Simulation summary

[r2SCAN+rVV10] free-standing (-111) slab of monoclinic (P21/c) HfO2 with 6 cation layers, dopants in the middle layers: 1 Si for Hf in a bare 2×1 cell of 87 Å² (remark: not checked against measurements): layer-resolved mean bond-vector change on doping, cation layer 1 from either surface, face-averaged = 0.04 angstrom, layer-resolved mean bond-vector change on doping, cation layer 2 from either surface, face-averaged = 0.07 angstrom, layer-resolved mean bond-vector change on doping, cation layer 3 from either surface, face-averaged = 0.14 angstrom
[r2SCAN+rVV10] unsupported (100) nanosheet comprising 6 cationic layers of orthorhombic Pca21-ZrO2, polar axis c, 1×2 cell, bare, doped with 1 Al for Zr and 1 interstitial H per 51 Å² cell, dopants in the middle layers (remark: not checked against measurements; the doped film is only metastable): layer-resolved mean bond-vector change on doping, cation layer 1 from either surface, face-averaged = 0.07 angstrom, layer-resolved mean bond-vector change on doping, cation layer 2 from either surface, face-averaged = 0.13 angstrom, layer-resolved mean bond-vector change on doping, cation layer 3 from either surface, face-averaged = 0.17 angstrom